Computed values

Compound	System	Theory	Remark	Al 2p3/2 BE (vs. E_vac of the adsorbate-free surface, one-point calibration to experiment) [eV]
amorphous Al2O3 surface with OH at an areal density of 7.2 nm⁻²	surface Al atom (bonded to 5 O, and to O of the adsorbate; 2.0 Å below the adsorbate-free surface's top heavy atom) beside intact adsorbed BuOH, areal coverage of 0.90 per square nanometer	PBEsol ΔSCF on r²SCAN+rVV10 geometries	one small patch, and a learned potential made the glass; the surface is metastable, as it has a lower form; its calibration, in a metal, may not carry over	79.66